With DD-PBE0 + transition-state theory with r2SCAN prefactors, we obtain for hydrogen interstitial defect in a-Sn-Zn-O, Sn/Zn = 1/2 (structure 4, 154 atoms per cell) (remark: a learned potential made the glass; the activation energy is too high, to judge by measurements on In-Ga-Zn oxides) an activation energy of the defect's diffusivity (charge +1, 100 to 400 °C) of 0.99 eV and a log10 of the diffusivity's Arrhenius prefactor in cm²/s (charge +1, 100 to 400 °C) of -2.3.
Calculations on H interstitial in 3:1:2 (In:Hf:Zn) amorphous In-Hf-Zn oxide (structure 5, 145 atoms per cell) with HSE06 + transition-state theory with r2SCAN prefactors (remark: a learned potential made the glass; the activation energy is too high, to judge by measurements on In-Ga-Zn oxides) yield an activation energy of the defect's diffusivity (charge +1, 100 to 400 °C) of 1.22 eV and a log10 of the diffusivity's Arrhenius prefactor in cm²/s (charge +1, 100 to 400 °C) of -1.9.
With DD-PBE0 + transition-state theory with r2SCAN prefactors, we obtain for interstitial H in amorphous Ga-Zn oxide (Ga:Zn = 2:1) (168-atom sample no. 7) (remark: a learned potential made the glass; the activation energy is too high, to judge by measurements) an activation energy of the defect's diffusivity (charge +1, 100 to 400 °C) of 0.95 eV and a log10 of the diffusivity's Arrhenius prefactor in cm²/s (charge +1, 100 to 400 °C) of -2.9.
Calculations on hydrogen interstitial defect in a-Ga-Zn-O, Ga/Zn = 5/1 (structure 2, 174 atoms per cell) with HSE06 + transition-state theory with r2SCAN prefactors (remark: a learned potential made the glass; the activation energy is too high, to judge by measurements) yield an activation energy of the defect's diffusivity (charge +1, 100 to 400 °C) of 0.73 eV.